Computed values

| Crystal | System | Functional | Remark | Quadrupole coupling C_Q of ¹⁷O [MHz] |
|---|---|---|---|---|
| amorphous InGaZnO4 with a low mass density of 5.24 g cm⁻³ | O atom (bonded to 1 In, 1 Ga and 2 Zn; 2.77 Å from the defect) at an O vacancy holding two H (charge 0; as two H on metals; the missing O was bonded to 2 In and 1 Ga; nearest metals Ga at 1.8 Å, In at 2.3 Å, In at 2.4 Å, Ga at 3.2 Å and Ga at 3.4 Å) | LAK on r2SCAN geometries | such values missed their lab check; a learned potential made the glass | 4.51 |